Calculated properties

TiZrFe2Bi2Pb2O12 (C2, #5) was studied in MACE-MPA-0 (machine-learned potential) (remark: not the ground state; doubtful: the cell and its end members may not have kept one structure), where its energy of mixing from PbBiFeTiO6 and PbBiFeZrO6 in the Imm2 structure equals -0.500 meV/atom.